second transition state in the aqueous cleavage of the Ge-N bond of Ge(OH)3-NHGe(OH)3 (a cluster model of the oxidised surface of a nitride of Ge) by H2O2 (keeping its O-O bond), 3 further explicit waters, etchant at 1 mol/L, associative path; at this point: H transfer; ωB97M-V/SMD//B3LYP-D4; Ge(central)–N(leaving) Wiberg index: 0.63; IAO-derived charge of the germanium center: 1.67 e; leaving N atom charge (IAO): -1.00 e
GeSi<sub>3</sub> (P-4m2, #115), cadmium-for-silicon substitution (Cd<sub>Si</sub>), ordered alloy, Wyckoff 2g, site coordination 2 Si + 2 Ge, d<sub>avg</sub> = 2.38 Å, all Δμ = 0 vs. the pure elements; r2SCAN with HSE06 band edges (remark: not checked against measurements); defect formation energy with E<sub>F</sub> halfway between the VBM and CBM: 2.30 eV; equilibrium charge state for a mid-gap Fermi level: -1 e
clean W(100), one impact of a neutral 8 eV He atom, normally incident, aimed 0.70 Å from a top-layer W atom and 1.64 Å from one 1.5 Å deep, substrate temperature 0 K, depths relative to the highest substrate atom, negative above it; r2SCAN molecular dynamics (remark: one trajectory, not a mean); potential energy gained by the system at time 19.8 fs: 1.11 eV; potential energy gained by the system at time 23.5 fs: 0.90 eV; potential energy gained by the system at time 30.5 fs: 0.40 eV; potential energy gained by the system at time 37.4 fs: 0.30 eV; potential energy gained by the system at time 40.8 fs: 0.26 eV; potential energy gained by the system at time 47.6 fs: 0.22 eV
SiO<sub>2</sub>(101) surface (α-cristobalite) bearing 4.9 OH/nm² as single silanols, reaction O-SiMe3* + NH3 → O-H* + SiMe3(NH2) (inhibitor's displacement; following O-H* + SiMe3(NMe2) → O-SiMe3* + HNMe2; the grafted Si is bonded to one O of the surface), cell cross-section 1.63 nm² parallel to the surface; RPBE//r2SCAN+rVV10 (remark: not checked against measurements; a higher saddle may lie on the way); E<sub>a</sub> from the adsorbed state: 1.88 eV; relative energy of the transition state (zero = separated reactants): 1.55 eV; reverse barrier from the adsorbed products: 1.13 eV; overall energy barrier including desorption (largest rise from any state to a later one): 1.88 eV
gas-phase reaction MoOCl4 + B(OH)(OSiH3)2 → MoO(OB(OSiH3)2)Cl3 + HCl, second reactant: a molecular model of boron's hydroxyl; surface modeled: silica; r2SCAN-D4//ωB97X-D3(BJ) (remark: not checked against measurements); Δ<sub>r</sub>H(298 K): -5.9 kJ mol⁻¹
a-In–Ga–Zn–O with cation ratio In:Ga:Zn = 1:3:2, O atom (bonded to 2 Ga and 1 Zn; 3.54 Å from the defect) at interstitial H (charge +1; as a hydroxyl; nearest metals Ga at 2.5 Å, Zn at 2.6 Å, Zn at 2.6 Å, Zn at 2.7 Å and Zn at 2.7 Å); HSE06 on r2SCAN geometries (remark: such values missed their lab check; a learned potential made the glass); NQCC C_Q for ¹⁷O: 5.23 MHz
adsorbed N<sub>2</sub> on a fluorinated wz-ZnO (10-10) surface carrying 11.9 F atoms per nm², adsorbed as the whole molecule, 0.75 per square nanometre; r2SCAN+rVV10 (remark: the surface is metastable, as it has a lower form); closest nonbonded contact between adsorbate N and surface Zn: 2.84 angstrom; largest change in N-N bond length on adsorption: 0.000 angstrom
deposition of solid Mo from MoF<sub>5</sub> vapor and 5/4 equiv of gaseous SiH<sub>4</sub> with 5/4 SiF<sub>4</sub> and 5/2 H<sub>2</sub> as gaseous byproducts; ωB97M(2) with measured sublimation enthalpies (remark: the same calculation in ωB97M-V missed its lab check); change in enthalpy on reaction, ΔH, at 298 K: -7.10 eV
4H-SiC (P63mc), Mg on Si's site next to a vacancy of Si, 4H polytype, charge +1, spin 3/2, on the quasi-cubic site of Si and the quasi-cubic site of Si, about C1 symmetry; DD-PBE0 on HSE06 geometries (remark: a state with opposed spins is lower; the ground state is unsure); combined contribution of all carbon atoms to the net spin magnetisation: 2.77 electrons; combined contribution of all magnesium atoms to the net spin magnetisation: 0.05 electrons; combined contribution of all silicon atoms to the net spin magnetisation: 0.18 electrons
Ti2N (P42/mnm), Mo migration by the interstitial mechanism; DFT (r2SCAN); Mo magnetic moment in the lowest-energy configuration: 0.0 μB; defect relaxation volume in the ground state: 14.1 Å^3; closest Mo-Ti contact in the lowest-energy structure: 2.16 angstrom; closest Mo-N contact in the lowest-energy structure: 2.30 angstrom
wurtzite Al<sub>0.67</sub>Sc<sub>0.33</sub>N(0001) film sandwiched between two Pt(111) electrodes under short-circuit boundary conditions, 8 cation planes thick, ordered alloy with zigzag chains of the rarer cation, fcc Pt strained to fit the film, abrupt single-domain model, with Si in place of all the outermost cations at its top interface, polarized away from the top interface; r2SCAN+rVV10 (remark: not checked against measurements); P<sub>⊥</sub>(mid-film)/P<sub>⊥</sub>(bulk): 101 %
indium aluminum nitride InAl<sub>7</sub>N<sub>8</sub> (Cm, #8), calcium-for-indium substitution (Ca<sub>In</sub>), ordered compound, μ<sub>i</sub> set to the pure elements; hybrid DFT (HSE06) (remark: a lower state may be missing; not checked against measurements); defect formation energy with E<sub>F</sub> halfway between the VBM and CBM: 0.08 eV; equilibrium charge state for a mid-gap Fermi level: -1 e; formation energy (charge +1, Fermi level at VBM): 0.74 eV; formation energy (charge 0, Fermi level at VBM): 1.21 eV; formation energy (charge -1, Fermi level at VBM): 2.35 eV